First-principles data

When Ga$_{4}$SSe$_{3}$ [P3m1] is calculated with PBE+D3(BJ), the mean atomic volume is 23.6 Å³/atom.